Calculated properties

α-cristobalite SiO2(101) with 4.9 Q3 silanols (single Si-OH) per nm², reaction O-SiMe2(NMe2)* + H2 → O-SiHMe2* + HNMe2 (co-reactant's ligand exchange; following O-H* + SiMe2(NMe2)2 → O-SiMe2(NMe2)* + HNMe2; the grafted Si is bonded to one O of the surface), 1.63 nm² cell by r2SCAN+rVV10 => Bader charge of the reacting Si atom at the transition state 3.02 e, Bader charge of the reacting N atom at the transition state -1.39 e
second transition state in the aqueous cleavage of the Si-Ge bond of Si(OSiH3)2(GeH3)-GeH3 (a cluster model of SiGe under its native oxide) by HF2⁻, 3 further explicit waters, etchant at 1 mol/L, associative path; at this point: Si-Ge breaks by B3LYP-D4/C-PCM => Si-Ge distance (bond to the leaving group) 2.925 Å, magnitude of the imaginary frequency 37 cm-1
wurtzite GaN alloyed with Zn and Ti at 25% and 25% of the cation sites, respectively, stress-free, one quasi-random Ga24Zn12Ti12N48 cell by LDA (remark: the same calculation in r2SCAN+rVV10 missed its lab check) => optical permittivity perpendicular to c 7.10, optical permittivity along c 7.36
FE HfO2(001) (Pca2_1) between Si-terminated WSi2(001) plates with no voltage across them, 8 cation planes thick, tetragonal WSi2 strained to fit the film, abrupt single-domain model, polarization counted from cubic fluorite by LDA on r2SCAN+rVV10 geometries (remark: not checked against measurements) => out-of-plane electric field in the film (negative if it opposes the polarization) 3.4 MV/cm
cleavage of free InClI⁺ into InI and Cl with the charge retained on the Cl fragment by ωB97M-V//ωB97X-D3(BJ) (remark: not checked against measurements) => dissociation energy at 0 K 7.33 eV
Mn impurity at the Σ9 (221)[1-10] symmetric tilt grain boundary in face-centered cubic Cu, one solute atom per 0.77 nm² by r2SCAN (remark: not checked against measurements) => free-surface segregation energy from a substitutional site in bulk Cu (negative if bound) (solute at its most stable site on either fracture surface) -0.16 eV
NiAl (#221), O-O pair (O off-centre on a vacant Ni site), CsCl type structure, 108-site supercell by r2SCAN (remark: the two sharing one site, which wasn't tried, may be lower) => O-O distance (in the most stable configuration found) 2.64 Å
clean MgO(100) surface, surface Mg atom (bonded to 5 O, and to N of the adsorbate; 0.1 Å above the adsorbate-free surface's top heavy atom; one of 3 alike) beside intact adsorbed Zr(NEtMe)4, coverage 0.71 per nm² by r2SCAN ΔSCF on r2SCAN+rVV10 geometries (remark: its lab check passed, but had no case like this; its calibration, in a metal, may not carry over) => core-level Mg 2p3/2 binding energy (from the vacuum level of the adsorbate-free surface, calibrated to one measured line) 53.58 eV
Pt2Al3 (#164), (11-20) top surface, current in that plane and perpendicular to [0001], single crystal with fully diffuse surfaces by r2SCAN + a Boltzmann size-effect model (remark: not checked against measurements; its bulk resistivity comes from a calculation that missed its lab check) => thin-film resistivity at 295 K (5 nm thick) 17.0 μΩ cm, thin-film resistivity at 295 K (10 nm thick) 11.6 μΩ cm, thin-film resistivity at 295 K (20 nm thick) 8.49 μΩ cm
amorphous TiO2 surface with an OH density of 4.1 nm⁻², reaction O-[C3H9Si]* + Ti(NMe2)4 → O-Ti(NMe2)3* + [C3H9Si]NMe2 (Ti(NMe2)4 = tetrakis(dimethylamido)titanium) at a full inhibitor layer of (dimethylamino)trimethylsilane (bound by SiMe3(NMe2) + H* → SiC3H9* + C2H7N; 3.4 per nm²), 1.46 nm² cell, gas at 10 Pa by transition-state theory on rev-vdW-DF2//r2SCAN+rVV10 (remark: not checked against measurements; an unconfirmed saddle; one patch of a glass that a learned potential made; the separated products may be too high; with estimated vibrations) => log10 of the net rate per site in s⁻¹, ignoring competing reactions (150 °C) -31.4, log10 of the net rate per site in s⁻¹, ignoring competing reactions (250 °C) -26.8, log10 of the net rate per site in s⁻¹, ignoring competing reactions (350 °C) -23.7
hydroxylated m-ZrO2(-111) (per nm²: 2.3 terminal OH, 2.3 μ-OH, 2.3 H2O), band of the Zr-O stretch of OH bonded to Zr (3 modes per cell), 1.3 nm² cell by r2SCAN+rVV10 (remark: such values missed their lab check in r2SCAN+rVV10; less sure, as it couples to atoms that were held) => harmonic wavenumber of the band's lowest mode 473 cm-1, harmonic wavenumber of the band's highest mode 481 cm-1
the gas-phase dissociative electron attachment e⁻ + AlFCl2 → AlFCl + Cl⁻ by B2GP-PLYP-D3(BJ)//ωB97X-D3(BJ) (remark: not checked against measurements) => thermochemical threshold energy at 0 K 1.39 eV